First-principles data

| Compound | Space group | Case | Method | Result |
|---|---|---|---|---|
| ZrGaAl2 | I4/mmm | - | LDA | minimum optical phonon frequency ω_min at the Γ point (imaginary modes negative) 63.18 cm-1 |
| ordered Cs0.5K0.5LiSe | P4mm | - | MACE-MPA-0 (machine-learned potential) | minimum optical phonon frequency ω_min at the Γ point (imaginary modes negative) 63.69 cm-1 |
| AlGa2Ge | P4/mmm | - | r2SCAN | minimum optical phonon frequency ω_min at the Γ point (imaginary modes negative) -61.16 cm-1 |
| SnGe3S8 | C2/m | on the lattice of SnPt3S8 | r2SCAN+D3(BJ) | minimum optical phonon frequency ω_min at the Γ point (imaginary modes negative) 45.26 cm-1 |
| SrCaNI | R3m | - | PET-MAD-S 1.6 (machine-learned potential) | minimum optical phonon frequency ω_min at the Γ point (imaginary modes negative) 71.76 cm-1; average lattice thermal conductivity at 300 K 2.907 W m⁻¹ K⁻¹; lattice thermal conductivity perpendicular to the c axis at 300 K 3.270 W m⁻¹ K⁻¹; lattice thermal conductivity in the c direction at 300 K 2.180 W m⁻¹ K⁻¹; isotopically pure lattice thermal conductivity κ_pure at 300 K, averaged over x, y and z 2.911 W m⁻¹ K⁻¹ |
| Mg2Hf4CN | P-3m1 | - | MACE-MPA-0 (machine-learned potential) | minimum optical phonon frequency ω_min at the Γ point (imaginary modes negative) 22.51 cm-1 |
| zinc-blende ZnO | - | under uniaxial strain of -1.6% in the [110] direction | Tersoff (force field) | minimum optical phonon frequency ω_min at the Γ point (imaginary modes negative) 648.0 cm-1 |
| BeHgZnS3 | Imm2 | biaxially strained by +1.5% in the (100) plane | r2SCAN+D4 | minimum optical phonon frequency ω_min at the Γ point (imaginary modes negative) 32.55 cm-1; relative permittivity ε_r (electronic contribution, averaged over directions) 6.307; polarization-averaged long-wavelength refractive index 2.511 |
| ordered In0.8Ga0.2P0.6As0.4 | R3m | under uniaxial strain of +3% in the [11-20] direction, other dimensions fixed | MACE-MPA-0 (machine-learned potential) | minimum optical phonon frequency ω_min at the Γ point (imaginary modes negative) 34.63 cm-1 |
| SrB2SiO6 | R-3 | at the lattice parameters of CaB2SiO6 | r2SCAN | minimum optical phonon frequency ω_min at the Γ point (imaginary modes negative) 166.1 cm-1 |
| Ca4Zn | I4/mmm | at the lattice parameters of Sr4Zn | r2SCAN | minimum optical phonon frequency ω_min at the Γ point (imaginary modes negative) 47.47 cm-1 |
| LiO | P-62m | - | PBEsol | minimum optical phonon frequency ω_min at the Γ point (imaginary modes negative) 101.6 cm-1; average lattice thermal conductivity at 300 K 6.585 W m⁻¹ K⁻¹; lattice thermal conductivity perpendicular to the c axis at 300 K 5.654 W m⁻¹ K⁻¹; lattice thermal conductivity in the c direction at 300 K 8.448 W m⁻¹ K⁻¹; isotopically pure lattice thermal conductivity κ_pure at 300 K, averaged over x, y and z 6.609 W m⁻¹ K⁻¹ |